Calculated properties

La2Si2O7 glass, reaction La-O + HF → La-F + H-O of one molecule with one La-O bond, at one 2.38 Å bond picked for a low transition state, with the attacked La bonded to 6 O, and the leaving O to 1 Si and 2 La at angles of 105° and 138° to the bond, before the molecule comes
functional: r2SCAN+rVV10
remark: a learned potential made the glass
Bader charge of the attacked La: 2.20 e
Bader charge of the leaving O: -1.55 e

LaAlO3 glass, reaction La-O + NH3 → La-NH2 + H-O of one molecule with one La-O bond, at one 2.79 Å bond picked for a low transition state, with the attacked La bonded to 6 O, and the leaving O to 4 La at angles of 87°, 127° and 130° to the bond, with the molecule beside it, before it reacts
functional: r2SCAN+rVV10
remark: a learned potential made the glass; other bonds change too
Bader charge of the attacked La: 2.11 e
Bader charge of the leaving O: -1.34 e
Bader charge of the molecule's N: -1.47 e
Bader charge of the transferred H: 0.44 e